DFT results

Calculations on Pd (palladium) with r2SCAN yield a spin moment of Pd of 0.48 μB.